Simulation summary

Compound, System, Method, Remark, "Shortest interfacial N-Ti bond, adsorbate N to substrate Ti [Å]"
"atomic N adsorbed on bare TiN(111), ending in Ti", adsorbate surface density 1.08 × 10¹⁸ m⁻², RPBE, the slab's magnetism is unchecked, 1.95